When the reaction [C2H2N3]* + HfCp(NMe2)3 → NMe2* + [C2H2N3]Hf(C5H5)(NMe2)2* (HfCp(NMe2)3 = (cyclopentadienyl)tris(dimethylamido)hafnium) at a full inhibitor layer of 1,2,4-triazole (bound by triazole + OH* → C2H2N3* + H2O; 4.2 per nm²) on amorphous HfO2 surface with an OH density of 6.7 nm⁻² (1.19 nm² cell) is calculated with r2SCAN+rVV10 (remark: not checked against measurements; an unconfirmed saddle; one patch of a glass that a learned potential made), the ΔE_TS (vs. separated reactants) is 0.97 eV and the E_TS − E_IS, with the adsorbed state as initial state (IS) is 1.97 eV. We ran transition-state theory on rev-vdW-DF2//r2SCAN+rVV10 on the reaction Ru(EtCp)2 → C14H17Ru* + H* (by C-H scission, on the surface's metal atoms; Ru(EtCp)2 = bis(ethylcyclopentadienyl)ruthenium) at a full inhibitor layer of 1-octanethiol (bound by OctSH → C8H17S* + ½ H2; 5.6 per nm²), less one molecule per cell, on bare TiN(100) surface (1.78 nm² cell, gas at 10 Pa) (remark: not checked against measurements; from a constrained structure, not a true saddle; the reference layer relaxed to a lower form; with estimated vibrations) and found that its Arrhenius E_a of the reaction from the adsorbed state at 250 °C is 3.11 eV, its decadic logarithm of the rate coefficient in s⁻¹ for reaction out of the adsorbed state at 250 °C is -16.5 and its log10 of the reactive sticking probability at 250 °C is -30.8. We ran ωB97M-V//r2SCAN+rVV10 on the reaction [C7H5O2]* + MoO2Cl2 → Cl* + [C7H5O2]MoO2Cl at a full inhibitor layer of benzoic acid (bound by PhCOOH + OH* → C7H5O2* + H2O; 3.4 per nm²), less one molecule per cell, on amorphous SiO2 surface with an OH density of 4.1 nm⁻² (1.45 nm² cell) (remark: not checked against measurements; a higher saddle may lie on the way; from a constrained structure, not a true saddle; one patch of a glass that a learned potential made; the slab has a lower form) and found that its ΔE_TS (vs. separated reactants) is 0.32 eV and its E_TS − E_IS, with the adsorbed state as initial state (IS) is 1.28 eV. When the reaction HfCp(NMe2)3 → Hf(C5H5)(NMe2)2* + NMe2* (HfCp(NMe2)3 = (cyclopentadienyl)tris(dimethylamido)hafnium) at a full inhibitor layer of 1-octanethiol (bound by OctSH → C8H17S* + ½ H2; 6.1 per nm²) on W(110) (clean surface) (1.48 nm² cell, gas at 10 Pa) is calculated with transition-state theory on rev-vdW-DF2//r2SCAN+rVV10 (remark: not checked against measurements; a structure isn't fully relaxed; a surface atom is drawn up, over an unknown barrier; from a constrained structure, not a true saddle; with estimated vibrations), the decadic logarithm of the rate coefficient in s⁻¹ for reaction out of the adsorbed state at 250 °C is -99.0. We ran transition-state theory on r2SCAN+rVV10 on HfCl4 adsorbed on a full inhibitor layer of (dimethylamino)trimethylsilane (bound by SiMe3(NMe2) → SiC5H14N* + ½ H2; 1.9 per nm²) on Cu(110) (clean surface) (1.08 nm² cell) (remark: not checked against measurements; with estimated vibrations) and found that its Arrhenius E_a for molecular desorption at 250 °C is 1.13 eV, its log₁₀ of the Arrhenius prefactor for desorption of the intact molecule, in s⁻¹, at 250 °C is 17.3, its log10 k_des (k_des in s⁻¹) for desorption of the intact molecule at 150 °C is 3.9, its log10 k_des (k_des in s⁻¹) for desorption of the intact molecule at 250 °C is 6.4 and its log10 k_des (k_des in s⁻¹) for desorption of the intact molecule at 350 °C is 8.2. We ran transition-state theory on rev-vdW-DF2//r2SCAN+rVV10 on the reaction [C6H6N]H* + Ru(EtCp)2 → [C6H6N]Ru(EtCp)* + EtCpH (Ru(EtCp)2 = bis(ethylcyclopentadienyl)ruthenium) at a full inhibitor layer of aniline (bound by aniline → C6H6N* + ½ H2; 4.0 per nm²), less one molecule per cell, on Ru(0001), with a quarter layer of O in hcp hollows (2×2) (1.76 nm² cell, gas at 10 Pa) (remark: not checked against measurements; with estimated vibrations) and found that its log₁₀ of the net reaction rate per surface site (s⁻¹) at 150 °C, side reactions ignored is -18.9, its log₁₀ of the net reaction rate per surface site (s⁻¹) at 250 °C, side reactions ignored is -15.4 and its log₁₀ of the net reaction rate per surface site (s⁻¹) at 350 °C, side reactions ignored is -12.9.